Ir substituting for Ge in rutile GeO₂ [P4₂/mnm] (μ_tot(q = +1) = 2 μB, μ_tot(q = 0) = 1 μB) was studied in r2SCAN + one-dimensional multiphonon theory with HSE06 coupling (remark: other routes probably dominate; depends on where the coupling is taken; such values missed their lab check badly, and real capture can be far faster), where its hole trapping cross-section at 300 K, direct multiphonon mechanism, trap charge 0 before capture equals 1.4e-19 cm².
Within HISS + one-dimensional multiphonon theory with HSE06 coupling, a native N interstitial in AlN (μ_tot(q = 0) = 1 μB, μ_tot(q = -1) = 0 μB) (remark: other routes probably dominate; such values missed their lab check badly, and real capture can be far faster) is found to have a hole trapping cross-section at 300 K, direct multiphonon mechanism, trap charge -1 before capture of 2e-21 cm².
Within HSE06 + one-dimensional multiphonon theory, P on Si's site next to a vacancy of Si in 4H-SiC [P63mc] (on the hexagonal site of Si and the quasi-cubic site of Si, net spin 3 μB at charge 0 and 2 μB at charge -1, in a metastable form at charge 0) (remark: other routes probably dominate; such values missed their lab check badly, and real capture can be far faster) is found to have a hole trapping cross-section at 300 K, direct multiphonon mechanism, trap charge -1 before capture of 1e-21 cm², a hole trapping cross-section at 150 K, direct multiphonon mechanism, trap charge -1 before capture of 1e-21 cm², a hole trapping cross-section at 450 K, direct multiphonon mechanism, trap charge -1 before capture of 2.1e-21 cm², a direct multiphonon hole capture coefficient at 300 K for the defect in charge state -1 of 9.3e-15 cm³/s and an activation energy of the hole capture cross section near 300 K for charge state -1 of 0.03 eV.
Within HISS + one-dimensional multiphonon theory with HSE06 coupling, the H-Ti pair (Hᵢ–Ti_Si) in β-Si₃N₄ (spin magnetic moments of 1 and 0 μB in charge states 0 and -1, respectively, metastable in charge state 0) (remark: a lower electronic state was found; one vibration describes it poorly; near or past the s-wave limit, so it only shows fast capture; such values missed their lab check badly, and real capture can be far faster) is found to have a direct MPE electron capture cross section at 300 K (initial charge 0) of 7.2e-14 cm².
Pt substituting for Zr in monoclinic ZrO₂ (μ_tot(q = +2) = 2 μB, μ_tot(q = +1) = 1 μB) was studied in HISS + one-dimensional multiphonon theory with HSE06 coupling (remark: the same atoms are lower as another defect; the host also self-traps holes; other routes probably dominate; such values missed their lab check badly, and real capture can be far faster), where its hole trapping cross-section at 300 K, direct multiphonon mechanism, trap charge +1 before capture equals 2.1e-19 cm².
The H-Hf pair (Hᵢ–Hf_Al) in α-Al₂O₃ [R3̄c] (μ_tot(q = +1) = 1 μB, μ_tot(q = 0) = 0 μB) was studied in DD-r2SCAN + one-dimensional multiphonon theory with HSE06 coupling (remark: one charge is never the lowest (negative U); such values missed their lab check badly, and real capture can be far faster), where its hole trapping cross-section at 300 K, direct multiphonon mechanism, trap charge 0 before capture equals 1.1e-21 cm².
Ag on Sn's site in rutile SnO2 [P42/mnm] (net spin 1 μB at charge 0 and 2 μB at charge -1) was studied in DD-r2SCAN + one-dimensional multiphonon theory with HSE06 coupling (remark: from an extrapolated curve; other routes probably dominate; such values missed their lab check badly, and real capture can be far faster), where its hole trapping cross-section at 300 K, direct multiphonon mechanism, trap charge -1 before capture equals 4.8e-21 cm².
Cl substituting for As in GaAs (μ_tot(q = +2) = 0 μB, μ_tot(q = +1) = 1 μB) was studied in DD-r2SCAN + one-dimensional multiphonon theory with HSE06 coupling (remark: one charge is never the lowest (negative U); from an extrapolated curve; near or past the s-wave limit, so it only shows fast capture; such values missed their lab check badly, and real capture can be far faster), where its direct MPE electron capture cross section at 300 K (initial charge +2) equals 2.6e-12 cm².